Simulation summary

According to PBE, a 2D sheet of LaZrBr2 has a density of states within about 0.2 eV of the Fermi energy of 1.163 states/eV per atom.
According to PBEsol, NbMo2CrN4 in #10 (+1.5% uniaxial strain along [100]) has a first-shell Mo bond distance (max.) of 2.209 angstrom and a mean transverse strain ε_trans of -0.369 %.
According to PBEsol0, MgZn2Te3 in #8 (+3% uniaxial strain along [100], other dimensions held) has a calculated E_g^dir of 2.593 eV.
According to PBE, Sr2ZrPbO6 in #123 (on the lattice of Ba2ZrPbO6) has a stiffness matrix element C33 of 217.5 GPa, a stiffness matrix element C44 of 57.32 GPa, a Poisson's ratio (Voigt–Reuss–Hill average) of 0.251, a polycrystalline longitudinal sound velocity of 5.704 km/s, a transverse wave speed c_T in a polycrystalline solid of 3.288 km/s and a Θ_D (elastic) of 434.4 K.
According to PBEsol, Na4OI2 in #139 has a formation energy from the elements of -1.4 eV per atom.
At the PBEsol level, ordered Na0.8Li0.2F in #166 (+1% uniaxial strain along [0001]) shows a calculated energy band gap of 6.3 eV.
At the PBEsol level, BaSrMgReO6 in F-43m (remark: doubtful: it includes the strain energy of another functional's geometry) shows a formation energy from the elements of -2.6 eV per atom.
According to PBEsol, Y2InAl2N5 in #160 (on the lattice of Sc2InAl2N5) has a directionally averaged hole effective mass (harmonic mean) of 0.621 m_0.